trigonal Hg2Zn4Se3Te3 (P3m1, no. 156), +2.25% [11-20]/[0001] shear strain by PBEsol => energy relative to the unstrained structure 0.720 meV per atom, shear stress τ 0.378 GPa
Pd4GeSi (P-6), -1.5% biaxial strain in the (0001) plane by MACE-MPA-0 (machine-learned potential) => energy relative to the unstrained structure 3.120 meV per atom, mean in-plane normal stress in the tension-positive convention -2.257 GPa
Ga5As4Sb (Cm), +3% uniaxial strain along [010] by GFN1-xTB (tight binding) => energy relative to the unstrained structure 4.745 meV per atom, σ (uniaxial, tension positive) 1.970 GPa
rhombohedral Ti4CN3 (R-3m, no. 166), -0.75% (0001) biaxial strain by PET-OMAD-S (machine-learned potential) => energy relative to the unstrained structure 1.710 meV per atom, mean in-plane normal stress in the tension-positive convention -3.902 GPa
orthorhombic Zn3SeTe2 (Cmc21, no. 36), +4.5% (001) biaxial strain by PBE+D3 => energy relative to the unstrained structure 32.40 meV per atom, mean in-plane normal stress in the tension-positive convention 3.915 GPa
cubic AgTe3 (Im-3m, no. 229), uniaxially strained by +1.5% along [111], zero transverse strain by LDA => energy relative to the unstrained structure 1.599 meV per atom, σ (uniaxial, tension positive) 1.268 GPa
rhombohedral Sc3AlN4 (R-3m, no. 166), +2% [11-20] uniaxial strain by PBEsol => energy relative to the unstrained structure 4.690 meV per atom, σ (uniaxial, tension positive) 7.240 GPa
cubic RbO4Cl (F-43m, no. 216), (001) plane strained biaxially by +2.4%, remaining dimensions unchanged by PET-OMAD-S (machine-learned potential) => energy relative to the unstrained structure 1.606 meV per atom, mean in-plane normal stress in the tension-positive convention 0.530 GPa
orthorhombic BaTiO3, +2.4% (001) biaxial strain by rigid-ion Morse (force field) (remark: doubtful) => energy relative to the unstrained structure 15.17 meV per atom, mean in-plane normal stress in the tension-positive convention 7.609 GPa
monoclinic Mo4SeTe7 (Pm, no. 6), -0.8% (001) biaxial strain by rev-vdW-DF2 => energy relative to the unstrained structure 1.654 meV per atom, mean in-plane normal stress in the tension-positive convention -1.277 GPa
orthorhombic WMo (Ama2, no. 40), +3.6% (010) biaxial strain by EAM (force field) => energy relative to the unstrained structure 58.41 meV per atom, mean in-plane normal stress in the tension-positive convention 15.38 GPa
tetragonal Ti2CS2 (I4/mmm, no. 139), +0.5% (001) biaxial strain by optB88-vdW => energy relative to the unstrained structure 0.967 meV per atom, mean in-plane normal stress in the tension-positive convention 1.588 GPa